Simulation summary

According to DFT-PBE, Li2CdRe2N6 [No. 146] has a magnetic moment per atom of 0.0 μ_B/atom.

According to r2SCAN+rVV10, LiBaSeF [No. 129] has a magnetic moment per atom of 0.0 μ_B/atom.

At the r2SCAN+rVV10 level, Tl4SnSBr4 [No. 6] shows a magnetic moment per atom of 0.0 μ_B/atom.

According to DFT-r2SCAN, EuSbO2I [Cmcm] has a V/N of 22 Å3/atom.

According to DFT-r2SCAN, CrCoAs [P-62m] (no spin) has a V/N of 12 Å3/atom.

According to DFT-r2SCAN, Th2ReOs3 [R-3m] has a bulk modulus of 213 GPa.

At the DFT-r2SCAN level, Na4Ca4Al7F33 [No. 139] shows a magnetic moment per atom of 0.0 μ_B/atom.

According to DFT-HSE06, cubic perovskite LiBaH3 has a theoretical band gap of 3.3 eV.

According to r2SCAN+rVV10, Y2CBr2 [P3m1] has a V/N of 24 Å3/atom.

According to DFT-r2SCAN, Ta9B4C7 [No. 166] has a heat of formation of -0.7 eV/atom.

According to DFT-r2SCAN, RuBe3 [No. 221] has a V/N of 9 Å3/atom.

According to DFT-HSE06, thortveitite (Sc2Si2O7) [No. 12] has a theoretical smallest direct band-gap energy Eg,dir of 6.57 eV, a calculated density of 3.39 g/cc and an energy above the convex hull of competing phases of -26 meV per atom. In experiments on Sc2Si2O7 (C2/m), the density is 3.39 g/cm³.